DFT results

Crystal  Space group  Theory  Remark  Formation energy [eV per atom]
Cs2HfCl4Br2  C2/m  TM  doubtful: it includes the strain energy of another functional's geometry  -2.07
HfSnPtS6  Cm  r²SCAN+D3(BJ)  -  -0.96
Fe3S  I-4  PET-OMat-S (machine-learned potential)  -  -0.07
Hf2Zr2Ti3N7  R3m  DFT (PBEsol)  -  -1.88
CsRbY2Se4  P-6m2  r2SCAN meta-GGA  -  -2.04
In5NP2Sb2  R3m  r²SCAN+SOC  doubtful: it includes the strain energy of another functional's geometry  -0.05
CdTaNbO6  Cm  DFT-LDA  doubtful: it includes the strain energy of another functional's geometry  -2.73
Ir3WO8  Immm  SCAN  doubtful: it includes the strain energy of another functional's geometry  -1.22